Simulation summary

Formula, Case, Theory, Shortest bond length from Pb to the ligand's ring N [Å], Longest bond length from Pb to the ligand's ring N [Å], Minimum Pb–O(H2O) bond distance [Å], Maximum Pb–O(water) bond length [Å]
dication [Pb(C3H4N2)2(H2O)4]²⁺ in water, "distorted pentagonal pyramidal, singlet, ligand bound by 2 ring N, protonated at ring N ×2; ligand, in any protonation state: pyrazole", B3LYP-D4/C-PCM with no outer waters, 2.467, 2.566, 2.669, 2.850